Task: estimate the PBEsol result for the (11-20) surface of hexagonal-diamond Ge [P63/mmc] (4.0 Å film, hydrogen-capped).
Answer: ionization potential 5.4 eV

Q: What does LDA give for a two-dimensional crystal of AlTe?
A: The ionization potential is 5.0 eV.

Q: What does PBE+D3 give for the (10-11) surface of CaMg2Sb2 [P-3m1] (14.2 Å film)?
A: The ionization potential is 4.9 eV.

Q: What does LAK give for Cr substituting for W in a sheet of WSSe (14.3% Cr) (remark: doubtful)?
A: The ionization potential is 5.2 eV.

Task: estimate the PBEsol result for a two-dimensional crystal of Bi3SbTeSe5.
Answer: ionization potential 5.7 eV

Task: estimate the r2SCAN result for the (11-20) face of In3P2As [P3m1, trigonal] (d_slab = 4.2 Å).
Answer: ionization potential 5.5 eV

Task: estimate the r2SCAN result for the (010) surface of GeSi2N4 [P21/m] (4.4 Å film).
Answer: ionization potential 6.1 eV

Q: What does r²SCAN+rVV10 give for a two-dimensional crystal of ordered Hf0.5Zr0.5S2 [C2/m, monoclinic] (1 monolayer)?
A: The ionization potential is 6.8 eV.

Task: estimate the HSE06@PBE result for the (110) face of rutile ZnF2 (d_slab = 6.7 Å).
Answer: ionization potential 10.5 eV

Task: estimate the LDA result for a (110) surface slab of MgSiN2 (slab thickness of about 10 Å, indexed in the ordered cell, Mg atoms nearest the surface replaced with Ge).
Answer: ionization potential 5.7 eV

As measured, CdTe (F-43m) has an ionisation energy of 5.9 eV (photoemission threshold).
Q: What does HSE03 give for the (10-10) face of hexagonal CdTe [P63mc, hexagonal] (d_slab = 7.9 Å)?
A: The ionization potential is 5.6 eV.

Task: estimate the HSEsol result for a (11-20) film of Na2HCl (about 7 Å thick ({110} on the underlying cubic axes), with F for the outermost Cl).
Answer: ionization potential 4.7 eV